Simulation summary

With PBEsol on HSE06 geometries, we obtain for a Ti-on-Si substitution next to a Si-on-N antisite defect in β-N4Si3 (charge 0, spin 1/2, on the N site with 3 Si at a mean 1.73 Å, about Cs symmetry, nucleus: Si with 3 N at 1.73 to 1.82 Å and 1 Ti at 2.32 Å, 2.32 Å from the atom with the most spin) a net unpaired spin inside the atomic Voronoi polyhedron of 0.040 electrons.

With HSE, we obtain for a Pd-on-Ti substitution in rutile O2Ti [P4_2/mnm, No. 136] (charge +2, spin 1, about Cs symmetry, nucleus: Ti with 6 O at 1.82 to 2.18 Å, 2.18 Å from the atom with the most spin, mean of 2 alike) (remark: a lower, rearranged state exists) a net unpaired spin inside the atomic Voronoi polyhedron of -0.017 electrons, a s-projected spin magnetization within the atom's PAW sphere of -0.001 electrons, a N_p↑ − N_p↓ in the atom's PAW sphere of -0.002 electrons and a N_d↑ − N_d↓ in the atom's PAW sphere of -0.015 electrons.

Calculations on a Pd-on-Si substitution in zinc blende Si0.5Ge0.5 (an ordered alloy, charge -1, spin 1/2, about C1 symmetry, nucleus: Ge with 4 Si at 2.40 Å, 5.96 Å from the atom with the most spin) with r²SCAN on HSE06 geometries (remark: not the lowest state that a search found; the ground state is unsure; sensitive to the k-mesh) yield a net unpaired spin inside the atomic Voronoi polyhedron of 0.028 electrons.

Calculations on Al on Si's site next to Mg on Si's site in 4H-SiC [P63mc] (4H polytype, charge -1, spin 1, on the hexagonal site of Si and the quasi-cubic site of Si, about Cs symmetry, nucleus: Si with 4 C at 1.85 to 1.89 Å, 3.84 Å from the atom with the most spin, mean of 2 alike) with HSE yield a net unpaired spin inside the atomic Voronoi polyhedron of 0.003 electrons, a s-projected spin magnetization within the atom's PAW sphere of -0.003 electrons, a N_p↑ − N_p↓ in the atom's PAW sphere of -0.004 electrons and a N_d↑ − N_d↓ in the atom's PAW sphere of 0.010 electrons.